Simulation summary

compound  theory  thermodynamically stable charge state with the Fermi level at mid-gap [e]  q_max (stable charge states) [e]  stable charge state, min. [e]
Ti adsorbed on free-standing single-layer 2H-WSe2  dielectric-dependent range-separated hybrid r2SCAN  1  2  0.00
Ga-for-S substitution in a freestanding 2H-phase MoS2 monolayer  dielectric-dependent range-separated hybrid r2SCAN  0.00  1  -1